MnCl3 (manganese(III) chloride) (P3_1) was studied in r2SCAN+rVV10, where its ρ equals 3.04 g/cm^3, its decomposition energy (negative if stable) equals 46 meV per atom and its cohesive energy equals 3.22 eV/atom.

ScSbS3 (Pnma) was studied in r²SCAN, where its ρ equals 3.92 g/cm^3, its decomposition energy (negative if stable) equals 48 meV per atom and its cohesive energy equals 4.29 eV/atom.

Within r²SCAN, LiTiPt2 (Fm-3m) is found to have a ρ of 12.91 g/cm^3, a decomposition energy (negative if stable) of 41 meV per atom, a cohesive energy of 5.28 eV/atom and a D(EF) of 0.63 per eV per atom.

Within r²SCAN, SnSO4 (stannous sulfate) (P2_1/m) is found to have a ρ of 3.92 g/cm^3 and a cohesive energy of 4.39 eV/atom. Experiment gives SnSO4 (Pnma) a density of 4.15 g/cm³.

Li2BeSi (F-43m) was studied in r²SCAN, where its ρ equals 1.80 g/cm^3, its decomposition energy (negative if stable) equals 48 meV per atom and its cohesive energy equals 3.08 eV/atom.

SrTiCl6 (P42/m) was studied in r2SCAN+rVV10, where its ρ equals 2.71 g/cm^3, its decomposition energy (negative if stable) equals 19 meV per atom and its cohesive energy equals 4.11 eV/atom.

YSnBr (P4/nmm) was studied in r²SCAN, where its ρ equals 5.98 g/cm^3, its cohesive energy equals 4.13 eV/atom and its D(EF) equals 0.18 per eV per atom.

Within r2SCAN+rVV10, (H3O)H2OF (C2/m) is found to have a ρ of 1.56 g/cm^3 and a cohesive energy of 3.49 eV/atom.

Within r²SCAN, TaMo2 (I4/mmm) is found to have a ρ of 12.64 g/cm^3, a cohesive energy of 6.59 eV/atom and a D(EF) of 0.37 per eV per atom.

Within r2SCAN+rVV10, NaTaO2 (P-6m2) is found to have a ρ of 9.09 g/cm^3, a decomposition energy (negative if stable) of 14 meV per atom and a cohesive energy of 6.27 eV/atom.

Within r2SCAN+rVV10, Pr2BiN (P4/nmm) is found to have a ρ of 7.88 g/cm^3, a decomposition energy (negative if stable) of 0 meV per atom and a D(EF) of 0.12 per eV per atom.

Within r²SCAN, Th2Ag2TlPb (P3m1) is found to have a ρ of 11.64 g/cm^3, a decomposition energy (negative if stable) of 3 meV per atom, a cohesive energy of 4.03 eV/atom and a D(EF) of 0.46 per eV per atom.

LiY2AgO4 (C2) was studied in r²SCAN, where its ρ equals 5.38 g/cm^3, its decomposition energy (negative if stable) equals 93 meV per atom and its cohesive energy equals 5.75 eV/atom.

ZrCl (zirconium monochloride) (R-3m) was studied in r2SCAN+D4, where its ρ equals 4.57 g/cm^3, its decomposition energy (negative if stable) equals -60 meV per atom and its D(EF) equals 0.22 per eV per atom.

LaGeBr (P4/nmm) was studied in r2SCAN+rVV10, where its ρ equals 6.14 g/cm^3, its decomposition energy (negative if stable) equals 88 meV per atom, its cohesive energy equals 4.71 eV/atom and its D(EF) equals 0.20 per eV per atom.

RbIr2Sb2 (I4/mmm) was studied in r2SCAN+rVV10, where its ρ equals 9.16 g/cm^3, its decomposition energy (negative if stable) equals 24 meV per atom, its cohesive energy equals 4.66 eV/atom and its D(EF) equals 0.31 per eV per atom.

BaGa2Se4 (Cccm) was studied in r²SCAN, where its ρ equals 4.78 g/cm^3, its decomposition energy (negative if stable) equals -37 meV per atom and its cohesive energy equals 3.83 eV/atom. Experimentally, BaGa2Se4 (Cccm) has a density of 4.78 g/cm³ (SrAl2Se4 type, directly measured density).

Within r²SCAN, TlNbSBr4 (C2) is found to have a ρ of 4.88 g/cm^3, a decomposition energy (negative if stable) of 23 meV per atom and a cohesive energy of 3.42 eV/atom.

Dy5S6 (C2/m) was studied in r²SCAN, where its ρ equals 6.72 g/cm^3, its decomposition energy (negative if stable) equals -11 meV per atom and its D(EF) equals 0.35 per eV per atom.

Within r²SCAN, CaIn2P2 (R-3m) is found to have a ρ of 4.44 g/cm^3 and a decomposition energy (negative if stable) of -66 meV per atom.

Within PBE, Cu3TaTe4 (copper tantalum telluride) (P-43m) is found to have a ρ of 6.75 g/cm^3, a decomposition energy (negative if stable) of -83 meV per atom and a cohesive energy of 3.81 eV/atom.

Within r2SCAN+D4, α-tellurium dioxide (P4_12_12) is found to have a ρ of 6.00 g/cm^3 and a decomposition energy (negative if stable) of -64 meV per atom. In experiments on it, the density is 6 g/cm³ (paratellurite, 293 K).

Within r2SCAN+rVV10, GeNb3S6 (P6_3/mcm) is found to have a ρ of 4.63 g/cm^3, a decomposition energy (negative if stable) of -12 meV per atom, a cohesive energy of 5.42 eV/atom and a D(EF) of 0.29 per eV per atom. In the lab, GeNb3S6 (2H-NbS2 superstructure, hexagonal) shows a density of 4.64 g/cm³ (calculated from lattice parameters, X-ray).

Within r²SCAN, NaVMoO6 (P-1) is found to have a ρ of 3.81 g/cm^3, a decomposition energy (negative if stable) of -10 meV per atom and a cohesive energy of 5.49 eV/atom.